According to mBEEF, rhombohedral Ni₃Ge₄ (R-3m, No. 166) has a density of states within about 0.2 eV of the Fermi energy of 0.338 states/eV per atom.